Calculated properties

Compound	Case	Functional	Remark	Result
excess hydrogen atom in a-Ru72B28	in one cell, at the highest saddle of the easiest endless path, with nearby atoms Ru 1.71, Ru 1.74, Ru 1.76, B 1.93 Å away, without zero-point energy	PBEsol on rescaled r2SCAN geometries	the same calculation in r2SCAN missed its lab check on diffusion barriers; for H in metallic glasses such barriers are mostly above the measured ones; a learned potential made the glass	activation energy of permeability (per atom, from H2 gas) 0.51 eV; diffusion activation energy 0.73 eV
the transition state of the gas-phase protolysis Mo((CH3)3CN)2(N(CH3)2)2 + CH3OH → Mo((CH3)3CN)2(N(CH3)2)(CH3O) + HN(CH3)2	singlet path	ωB97X-D3(BJ)	-	forming H–N bond length 1.36 Å; Mayer bond order between the bond-forming H and N atoms 0.34
AlN(0001) with every outermost Al singly capped (NH2:NH3 = 3:1), after adsorptive uptake of 8.0 HCl nm⁻²	reaction HCl(g) → HCl(surface, split or whole), 1.00 nm^2 surface supercell	r2SCAN+rVV10	not checked against measurements; the polar slab has an unscreened field	coverage-averaged reaction energy, 0 → this coverage -1.43 eV; mean ΔE_rxn from 6.0 nm⁻² up to this coverage -1.47 eV
Ga2O3 with an amorphous structure	Ga atom (bonded to 4 O at 1.79 to 1.92 Å), defect-free quenched configuration #7	LAK on r2SCAN geometries	such values missed their lab check; a learned potential made the glass	⁷¹Ga quadrupole coupling constant (C_Q) -19.1 MHz